DFT results

crystal & space group & system & functional & phonon frequency below which 50% of the heat is carried [cm^-1] & phonon frequency below which 90% of the heat is carried [cm^-1] \\
\hline
413 MAX phase AlTi₄N₃ & - & at 300 kelvin & r2SCAN & 174 & 263 \\
Zn₃BeO₄ & No. 121 & at 600 kelvin & r2SCAN & 70 & 157 \\
gallium germanium telluride (GaGeTe) & No. 166 & at 300 kelvin & r²SCAN+rVV10 & 48 & 95 \\
dicalcium cuprate (Ca₂CuO₃) & No. 71 & at 600 kelvin & r2SCAN & 112 & 292 \\
magnesium gallium selenide (MgGa₂Se₄) & No. 166 & at 300 kelvin & r²SCAN+rVV10 & 55 & 99 \\
β-Mn₃Al₉Si & - & at 300 kelvin & r2SCAN & 96 & 227 \\
MgNiSiO₄ olivine & - & at 600 kelvin & r²SCAN+U & 97 & 257 \\
Pa₆NpN₁₂ & No. 148 & at 600 kelvin & r2SCAN & 58 & 142 \\
CaSnO3 & R-3 & at 600 K & r2SCAN & 68 & 207 \\
Zn₄MnOS₄ & No. 8 & at 300 kelvin & r2SCAN & 47 & 94 \\
K₂Hf₃OF₁₂ & No. 166 & at 300 kelvin & r2SCAN & 54 & 130 \\
TaW & No. 227 & at 300 kelvin & r2SCAN & 114 & 161 \\
B-tantalum pentoxide & - & at 600 kelvin & r2SCAN & 62 & 320 \\
hcp cobalt & - & at 600 kelvin & r2SCAN & 155 & 219 \\
ScIn(PO₄)₂ & No. 119 & at 600 kelvin & r2SCAN & 95 & 321 \\
nickel selenite (NiSeO₃) & No. 62 & at 600 kelvin & r²SCAN+U & 82 & 219 \\
CaCoOS & P63mc & at 600 K & r2SCAN & 79 & 191 \\
Na₆MnO₄ & No. 186 & at 300 kelvin & r²SCAN+U & 49 & 182 \\
Ho₂MgSe₄ spinel & - & at 600 kelvin & r²SCAN+rVV10 & 28 & 77 \\
cubic dititanium carbide & - & at 300 kelvin & r2SCAN & 118 & 201 \\
KCr₅S₈ & No. 12 & at 600 kelvin & r2SCAN & 109 & 214 \\
Y₂HfS₅ & No. 62 & at 300 kelvin & r2SCAN & 46 & 128 \\
ZrP₂S₆ & No. 84 & at 300 kelvin & r2SCAN & 35 & 91 \\
BaSrTa₂O₇ & No. 71 & at 600 kelvin & r2SCAN & 82 & 340 \\